Calculated properties

| formula | space group | theory | remark | alloy formation enthalpy from the Amm2 parent compounds InGa2AlP4 and SbGa2AlP4 [meV atom⁻¹] |
|---|---|---|---|---|
| InSb2Ga6Al3P12 | #5 | GFN1-xTB (tight binding) | doubtful: the cell and its end members may not have kept one structure | 15.76 |